Crystal; Symmetry; Theory; Transverse speed of sound in a polycrystal [km/s]; Elastic Debye temperature [K]
Ga2Al2Se5S; Cm; PET-OMAD-S (machine-learned potential); 2.220; 265.5
orthorhombic B3CoFe2Mo3; Amm2; MACE-MPA-0 (machine-learned potential); 3.668; 564.0
Mg3AlBS6; Pmn21; PET-MAD-S 1.6 (machine-learned potential); 3.333; 411.0
Ag3Pt; Pm-3m; r2SCAN meta-GGA; 1.731; 227.5